compound & system & functional & remark & result \\
\hline
a-In–Ga–Zn–O with cation ratio In:Ga:Zn = 10:1:1 & In atom (neighbours O at 2.19, 2.20, 2.24, 2.24 and 2.24 Å; H at 1.85 Å; nearest metal In at 3.28 Å; 1.85 Å from the defect) at interstitial H (charge -1; as H on metal; nearest metals In at 1.9 Å, In at 2.3 Å, In at 2.9 Å, Ga at 3.1 Å and Ga at 3.4 Å) & r2SCAN & not checked against measurements; a learned potential made the glass; usually not the lowest form at this charge; without the cell's charged background, about 0.2 eV higher per unit of positive charge; with the core hole its sign may differ & initial-state In 1s binding-energy shift (relative to its element's mean in the defect-free film) 0.09 eV; initial-state In 1s binding-energy shift (relative to the same atom without the defect) 0.15 eV \\
diffusion of the Ti self-interstitial in bulk C54 TiSi2 & - & PBEsol & the same calculation in r2SCAN missed its lab check; a path might leave an antisite behind & migration barrier 1.09 eV \\
freestanding (001)-oriented HfO$_2$ thin film 2 cation layers thick, cut from the ferroelectric orthorhombic Pca2_1 phase & polar axis c, bare, faces named by its polarization as cut & r²SCAN+rVV10 & not checked against measurements; the film left that phase as it relaxed, and what it became depends on the search; the k-mesh can miss a band edge & ionisation energy (polarization's positive face) 7.57 eV; ionisation energy (polarization's negative face) 7.57 eV; electron affinity (polarization's positive face) 2.77 eV; electron affinity (polarization's negative face) 2.77 eV; calculated band gap (counting any surface states) 4.80 eV \\
(111) surface of silicon with every outermost atom terminated by a single hydrogen atom & etch step (*Si)SiHCl2 → *SiCl + SiHCl(g) (SiHCl leaving), 1.15 nm² cell & RPBE//r²SCAN+rVV10 & r2SCAN+rVV10 missed its lab check on desorption & reaction energy (to the separated products) 1.79 eV \\
the aqueous cleavage of the Si-N bond of Si(OH)3-NHSi(OH)3 (a cluster model of silicon nitride) by F⁻ & 3 further explicit waters, etchant at 1 mol/L, associative path & ωB97M-V/C-PCM//B3LYP-D4 & this method missed its lab check; ωB97M-V's Si-N barriers are far below those from measured etch rates & Gibbs energy barrier at 25 °C (largest rise from the reactants or any minimum reached first) 42.9 kJ/mol; log10 of the Eyring rate per bond in s⁻¹ (25 °C, 1 mol/L of etchant) 5.3 \\
a-Si$_3$N$_4$ surface at coverages of 4.3 nm⁻² for F and 4.3 nm⁻² for NH & reaction F* + Hf(NMe2)4 → NMe2* + HfF(NMe2)3 (Hf(NMe2)4 = tetrakis(dimethylamido)hafnium), 1.16 nm² cell & optB88-vdW//r²SCAN+rVV10 & not checked against measurements; its edge-sharing tetrahedra may be unusually reactive; one patch of a glass that a learned potential made; the gaseous product is hardly bound there; the slab has a lower form & reaction energy (from the separated reactants to the adsorbed products) -0.62 eV \\
amorphous InGaZnO4 of low density (5.24 g/cm³) & In atom (bonded to 5 O at 2.05 to 2.24 Å), defect-free, quenched sample 8 & r²SCAN with semicore states & such values missed their lab check, which had only other elements; a learned potential made the glass & quadrupole coupling C_Q of ¹¹⁵In 154 MHz \\
the aqueous cleavage of the Si-N bond of Si(OH)3-N(CH3)2 (a cluster model of SiCN) by acid hydrolysis with H3O⁺ & 3 further explicit waters, etchant at 1 mol/L, associative path & PBE0-D3(BJ)/SMD//B3LYP-D4 & this method missed its lab check; ωB97M-V's Si-N barriers are far below those from measured etch rates & Gibbs energy barrier at 25 °C (largest rise from the reactants or any minimum reached first) 32.5 kJ/mol; log10 of the Eyring rate per bond in s⁻¹ (25 °C, 1 mol/L of etchant) 7.1 \\
Ba-alloyed SrTiO$_3$ perovskite with 1 Ba on the Sr sublattice per 4 formula units & (110) film at +2% biaxial strain, space group Pm & r²SCAN+rVV10 & not checked against measurements; for one orientation of the dopants & strain energy relative to the stress-free cell 44.2 meV per formula unit; mean in-plane stress (positive if tensile) 5.6 GPa \\
Ru(0001), with a full layer of H in fcc hollows & surface Ru atom (bonded to 2 H and 9 Ru; level with the adsorbate-free surface's top heavy atom; one of 2 alike) beside reacted NH2 (turned into NH3 (with H from the slab, on Ru)), coverage 0.99 per nm² & r²SCAN+rVV10 & other products may be lower & shortest bond length Ru-H 1.87 Å; longest bond length Ru-H 1.89 Å; shortest bond length Ru-Ru 2.57 Å; longest bond length Ru-Ru 2.71 Å \\
a-In–Ga–Zn–O with cation ratio In:Ga:Zn = 3:1:2 & O atom (bonded to 2 In and 2 Zn; 2.97 Å from the defect) at interstitial H (charge +1; as a hydroxyl; nearest metals Zn at 2.3 Å, Zn at 2.3 Å, In at 2.6 Å, In at 2.9 Å and In at 3.0 Å) & r2SCAN & such values missed their lab check; a learned potential made the glass & quadrupole coupling C_Q of ¹⁷O -2.10 MHz; field-gradient asymmetry η 0.49 \\
entrance-channel complex of the gas-phase IrCl(CO)$_2$ + H$_2$O → IrH(OH)Cl(CO)$_2$ oxidative addition & singlet & ωB97X-D3(BJ) & - & O-H distance (bond that the reaction breaks) 0.98 Å; O-H Mayer bond order (bond that the reaction breaks) 0.92; Ir-O distance (bond that the reaction forms) 2.16 Å; Ir-O Mayer bond order (bond that the reaction forms) 0.35; Ir-H distance (bond that the reaction forms) 2.49 Å; Ir-H Mayer bond order (bond that the reaction forms) 0.00 \\